First-principles data

B₆AsP₅ (P3m1) by r2SCAN => magnetic moment per atom 0.00 Bohr magnetons per atom
Sc₂InS₄ (Fd3̄m) by r2SCAN => magnetic moment per atom 0.00 Bohr magnetons per atom
CuBe₄CoO₆ (P6₃/mmc) by r2SCAN+U => magnetic moment per atom 0.00 Bohr magnetons per atom
WMo₁₄ (I4/m) by r2SCAN => magnetic moment per atom 0.00 Bohr magnetons per atom